Computed values

methylated amorphous SiO2 (a model of SiOCH), with 2.8 Si-CH3 and 1.4 OH per nm², reaction O-H* + Ru(tmm)(CO)3 → O-Ru(CO)3(tmm·H)* (Ru(tmm)(CO)3 = tricarbonyl(trimethylenemethane)ruthenium) at a full inhibitor layer of (dimethylamino)dimethyl(3,3,3-trifluoropropyl)silane (bound by SiMe2(C2H4CF3)(NMe2) + H* → SiC5H10F3* + C2H7N; 0.7 per nm²), 1.45 nm² cell / optB88-vdW//r2SCAN+rVV10 (remark: not checked against measurements; an unconfirmed saddle; one patch of a glass that a learned potential made; the slab may have a lower form) / transition-state energy (relative to the separated reactants) 1.31 eV / activation barrier (from the adsorbed state) 2.09 eV / shift of the transition-state energy by the inhibitor (inhibited less uninhibited surface, each at its best site) 1.08 eV
non-crystalline Si₃N₄, reaction Si-N + HF → Si-F + H-N of one molecule with one Si-N bond, for one 1.66 Å Si–N bond chosen for its low-energy transition state, attacked Si coordinated by 4 N, leaving N by 3 Si, Si–N–Si angles 113° and 121° to that bond / rev-vdW-DF2 on r2SCAN+rVV10 geometries (remark: barely checked against measurements; a learned potential made the glass; probably about 0.2 eV too low, to judge by coupled cluster on molecules; the attacked bond doesn't fully break) / transition-state energy (relative to the free gas and the empty glass) -0.23 eV / activation barrier (from the molecule's lowest state beside the bond) 0.28 eV
amorphous Al2O3 with 7.2 OH per nm², reaction O-H* + Mo(NMe2)4 → O-Mo(NMe2)3* + HNMe2 (Mo(NMe2)4 = tetrakis(dimethylamido)molybdenum) at a full inhibitor layer of (dimethylamino)trimethylsilane (bound by SiMe3(NMe2) + H* → SiC3H9* + C2H7N; 2.7 per nm²), 1.11 nm² cell / optB88-vdW//r2SCAN+rVV10 (remark: not checked against measurements; one patch of a glass that a learned potential made; the slab has a lower form) / transition-state energy (relative to the separated reactants) 1.62 eV / activation barrier (from the adsorbed state) 2.56 eV / shift of the transition-state energy by the inhibitor (inhibited less uninhibited surface, each at its best site) 2.85 eV / reaction energy (from the separated reactants to the adsorbed products) 1.09 eV / reaction energy (from the separated reactants to the separated products) 1.50 eV
a-HfO₂ slab with 6.7 surface OH per nm², reaction [C11H19O2]* + HfCl4 → Cl* + [C11H19O2]HfCl3* at a full inhibitor layer of 2,2,6,6-tetramethyl-3,5-heptanedione (enol) (bound by Hthd + OH* → C11H19O2* + H2O; 1.7 per nm²), 1.19 nm² periodic slab model / r2SCAN+rVV10 (remark: not checked against measurements; an unconfirmed saddle; one patch of a glass that a learned potential made) / transition-state energy (relative to the separated reactants) -0.21 eV / activation barrier (from the adsorbed state) 0.22 eV
bare tungsten(110), reaction Hf(MeCp)2Me(OMe) → Hf(MeCp)2(OMe)* + Me* (Hf(MeCp)2Me(OMe) = methoxo(methyl)bis(methylcyclopentadienyl)hafnium), 1.13 nm² periodic slab model / rev-vdW-DF2//r2SCAN+rVV10 (remark: r2SCAN+rVV10 missed its lab check on barriers; a lower path may exist; crowded by its periodic images; the saddle may be that of another motion) / transition-state energy (relative to the separated reactants) -2.54 eV
amorphous organosilicate dielectric (SiCOH) with a CH₂ bridge fraction of 0.25 (model composition Si₃₂C₁₆O₄₈H₃₂), reaction Si-O + HBr → Si-Br + H-O of one molecule with one Si-O bond, one representative site, d(Si–O) = 1.62 Å, ∠Si–O–Si = 136°, attacked Si bound to 4 O, leaving O to 2 Si / PBE0-D3(BJ) on r2SCAN+rVV10 geometries (remark: barely checked against measurements; the glass is a bond-switching model; probably about 0.2 eV too low, to judge by coupled cluster on molecules; the attacked bond doesn't fully break) / transition-state energy (relative to the free gas and the empty glass) 1.34 eV / activation barrier (from the molecule's lowest state beside the bond) 1.04 eV
Si(111) with one H bonded to every outermost Si atom, etch step (*Si)3SiBr + Br(g) → (*Si)2SiBr2 + *Si• (Br• breaking the Si-Si back bond), in-plane supercell area: 1.15 nm2 / r2SCAN+rVV10 (remark: this method missed its lab check on barriers; a barrierless path may exist; its electronic state is in doubt; semilocal DFT tends to lower or remove radicals' barriers; the etchant has already bound at the start; the saddle may be that of another motion; without the halogen atom's spin-orbit coupling) / transition-state energy (relative to the separated reactants) -0.35 eV
non-crystalline LaAlO₃, reaction La-O + NH3 → La-NH2 + H-O of one molecule with one La-O bond, at one 2.37 Å bond picked for a low product, with the attacked La bonded to 6 O, and the leaving O to 4 La at angles of 96°, 115° and 138° to the bond / PBE0-D3(BJ) on r2SCAN+rVV10 geometries (remark: barely checked against measurements; a learned potential made the glass; other bonds change too; probably about 0.2 eV too low, to judge by coupled cluster on molecules; the search is unsure in glasses with a metal; the attacked bond doesn't fully break) / transition-state energy (relative to the free gas and the empty glass) 0.87 eV
bare copper(111), reaction [C4H9S]* + Hf(NMe2)4 → NMe2* + [C4H9S]Hf(NMe2)3 (Hf(NMe2)4 = tetrakis(dimethylamido)hafnium) at a full inhibitor layer of butanethiol (bound by BuSH → C4H9S* + ½ H2; 6.1 per nm²), less one molecule per cell,, 1.48 nm² periodic slab model / rev-vdW-DF2//r2SCAN+rVV10 (remark: not checked against measurements; a surface atom is drawn up, over an unknown barrier; an inhibitor lifts off the surface, over an unknown barrier; from a constrained structure, not a true saddle) / transition-state energy (relative to the separated reactants) 2.67 eV / activation barrier (from the adsorbed state) 3.26 eV
bare ruthenium(0001), reaction Hf(OtBu)4 → Hf(OtBu)3* + OtBu* (Hf(OtBu)4 = tetrakis(tert-butoxo)hafnium) at a full inhibitor layer of trimethoxy(propyl)silane (bound by Si(nPr)(OMe)3 → SiC6H15O3* + ½ H2; 1.9 per nm²), less one molecule per cell,, 1.57 nm² periodic slab model / r2SCAN+rVV10 (remark: not checked against measurements) / transition-state energy (relative to the separated reactants) 0.75 eV / activation barrier (from the adsorbed state) 2.01 eV / shift of the transition-state energy by the inhibitor (inhibited less uninhibited surface, each at its best site) 3.19 eV / reaction energy (from the separated reactants to the adsorbed products) -0.29 eV
amorphous Si2N2O, reaction Si-O + HCl → Si-Cl + H-O of one molecule with one Si-O bond, at one 1.64 Å bond picked as typical, with the attacked Si bonded to 1 O and 3 N, and the leaving O to 2 Si at an angle of 126° to the bond / r2SCAN+rVV10 (remark: barely checked against measurements; a learned potential made the glass; probably about 0.2 eV too low, to judge by coupled cluster on molecules) / transition-state energy (relative to the free gas and the empty glass) 2.94 eV / activation barrier (from the molecule's lowest state beside the bond) 3.00 eV
bare cobalt(0001), reaction Ru(tmm)(CO)3 → C7H5O3Ru* + H* (by C-H scission; Ru(tmm)(CO)3 = tricarbonyl(trimethylenemethane)ruthenium) at a full inhibitor layer of (dimethylamino)trimethylsilane (bound by SiMe3(NMe2) → SiC5H14N* + ½ H2; 2.0 per nm²), 1.47 nm² periodic slab model / rev-vdW-DF2//r2SCAN+rVV10 (remark: not checked against measurements; the inhibitors move aside, over an unknown barrier; the top may be a constrained point on the way into the layer) / transition-state energy (relative to the separated reactants) 0.10 eV / shift of the transition-state energy by the inhibitor (inhibited less uninhibited surface, each at its best site) 2.29 eV